HSE06+D3 gives RaCdSiTe4 (I222) a magnetization M of 0.00 Bohr magnetons per atom.

DFT (r2SCAN) gives ThTc2O6 (R32) a mean atomic volume of 12.9 Å3/atom.

the learned potential PET-OMat, at its own relaxed structure and not DFT's predicts that TbPd3Ge4 (R-3m) has a volume of the structure optimised with an ML potential alone of 18.64 Å3/atom, an energy of formation from structural optimisation using only a machine-learning force field of -0.427 eV atom⁻¹ and an energy above hull (E_hull) from relaxation with only a machine learning interatomic potential of 188 meV/atom.

DFT (r2SCAN) predicts that LaRh2In3 (P6/mmm) has a maximum on-site magnetic moment of 0.06 μ_B, a volume magnetization μ0M of 0.02 T, a magnitude of the spin polarization at the Fermi level of 9 % and a lowest energy among non-FM spin configurations, referenced to FM of 0.7 meV per magnetic atom.